Computed values

1. Y2C3N6 (#12): SevenNet-0 (machine-learned potential) bulk modulus B 105 GPa